First-principles data

- RaIrPtSe<sub>2</sub>O<sub>4</sub> (space group C2): r²SCAN density ρ 7.997 g cm⁻³, mean nearest-neighbour distance 2.167 Å, lattice parameter along the a axis 5.747 Å, lattice parameter b 9.671 Å, unit-cell edge length c 6.326 Å, angle β between the conventional lattice vectors a and c 99.43 deg
- Ba<sub>2</sub>MnN<sub>4</sub> (space group Fmmm): r²SCAN density ρ 5.870 g cm⁻³, mean Mn–neighbor distance (6 nearest neighbors) 1.977 Å